Task: estimate the HSE06-D3(BJ)//r²SCAN+rVV10 result for the reaction O-SiH2(NHtBu)* → O-SiH2(NH2)* + Me2C=CH2 (alkene elimination; following O-H* + SiH2(NHtBu)2 → O-SiH2(NHtBu)* + tBuNH2; the grafted Si is bonded to one O of the surface) on OH-terminated α-cristobalite SiO2(101), 4.9 single SiOH/nm² (1.63 nm² slab cell) (remark: not checked against measurements).
Answer: reaction energy including product desorption 0.94 eV, reaction energy with products still adsorbed 0.61 eV and E_des of the gaseous product 0.34 eV

Q: What does LAK on r²SCAN geometries give for an H atom (neighbours Zn at 1.67 Å (which has 4 O), Zn at 1.71 Å (3 O); nearest O at 2.26 and 2.35 Å) with the most spin in its sphere at interstitial H (charge 0; as H on metal; nearest metals Zn at 1.7 Å, Zn at 1.7 Å, Ga at 2.8 Å, In at 3.1 Å and In at 3.2 Å) in a-InGaZnO4 (cooling rate 3 K/ps) (remark: a learned potential made the glass; the structure isn't a minimum in HSE06; this form is never the stable one in HSE06)?
A: The isotropic hyperfine coupling a_iso(¹H) is 672 MHz, the ¹H hyperfine interaction along the principal axis of weakest coupling is 670 MHz, the ¹H hyperfine coupling tensor principal component (intermediate in magnitude) is 671 MHz and the largest-magnitude principal value of the ¹H hyperfine tensor is 676 MHz.